Formula; Symmetry; Method; Result
triclinic C9H16O4; P-1, #2; r2SCAN+rVV10; "second-order elastic constant C44 6.3 GPa; second-order elastic constant C55 14.9 GPa; second-order elastic constant C66 7.0 GPa; second-order elastic constant C14 2.6 GPa; second-order elastic constant C15 -6.4 GPa; second-order elastic constant C16 -0.6 GPa"
triclinic HgIn2TeS3; P1, #1; r2SCAN+rVV10; electron band mass 0.17 m₀
tetragonal YMg2Rh2; P4/mbm, #127; r²SCAN; "average QTAIM charge of Y 1.36 e; average QTAIM charge of Mg 1.53 e; average QTAIM charge of Rh -2.21 e"
Cs2IrCl6; Fm-3m; r2SCAN+rVV10; saturation magnetic polarisation Js 0.045 T
trigonal BaPtOsO6; P312, #149; r²SCAN; V/N 15.3 Å³/atom
orthorhombic VCr3; Cmcm, #63; r²SCAN; formation energy per atom 0.03 eV per atom
monoclinic C9H15NO3; P21, #4; HSE06; "calculated Eg^dir 5.97 eV; calculated energy gap including spin-orbit interaction 5.93 eV"
triclinic KCrSn2Cl8; P-1, #2; r2SCAN+U+rVV10; electron band mass 4.50 m₀
monoclinic K4AuBr2Cl; P2/m, #10; r2SCAN+rVV10; "EFG tensor eigenvalue Vzz for Cl -0.25 ×10²¹ V/m²; Cl-site field-gradient asymmetry parameter 0.60; modulus of the chlorine nuclear quadrupole coupling e²Qq/h 0.489 MHz; highest Cl NQR frequency 0.258 MHz"
tetragonal Y2MgRu5Si2; P4/mbm, #127; r²SCAN; formation energy per atom -0.53 eV per atom
orthorhombic LuNiGa4; Cmcm, #63; r²SCAN; V/N 16.3 Å³/atom
high-temperature tetragonal lanthanum cuprate; -; r²SCAN; "average QTAIM charge of La 2.11 e; average QTAIM charge of Cu 1.14 e; average QTAIM charge of O -1.34 e"
orthorhombic Y2NbRu2; Immm, #71; r²SCAN; "EFG tensor eigenvalue Vzz for Y 4.62 ×10²¹ V/m²; Y-site field-gradient asymmetry parameter 0.92; EFG tensor eigenvalue Vzz for Nb 4.89 ×10²¹ V/m²; Nb-site field-gradient asymmetry parameter 0.14; modulus of the niobium nuclear quadrupole coupling e²Qq/h 37.8 MHz; highest Nb NQR frequency 6.30 MHz"
rhombohedral Eu3Pd2; R-3, #148; r²SCAN; "width of the photon-energy range with hyperbolic dispersion 0.00 eV; average interband ε₂ between 800 and 2500 nm 30"
tetragonal Mn2Co4Ga2C; I4/mmm, #139; r²SCAN; "second-order elastic constant C11 298 GPa; second-order elastic constant C12 147 GPa; second-order elastic constant C13 150 GPa; second-order elastic constant C33 310 GPa; second-order elastic constant C44 106 GPa; second-order elastic constant C66 136 GPa"
monoclinic Ag3FeCl2F6; C2/m, #12; r2SCAN+U; "average QTAIM charge of Ag 0.98 e; average QTAIM charge of Fe 2.13 e; average QTAIM charge of Cl -0.37 e; average QTAIM charge of F -0.72 e"